First-principles data

compound; system; theory; remark; smallest bonded Ru–C distance [Å]; longest Ru–C bond length [Å]; Ru–N(surf) bond length [Å]; Ru–Al(surf) bond length [Å]; vertical position with respect to the top non-H surface atom prior to adsorption [Å]
bare (101̄0) face of AlN; Ru atom (bonded to 5 C, and to 2 N and 2 Al of the surface) of adsorbed RuCp2 (with a ligand detached from its metal), surface coverage 1.08 nm⁻²; r2SCAN+rVV10; partly dissociated, with a bond stretched by over 18%; 2.14; 2.17; 2.30; 2.66; 1.7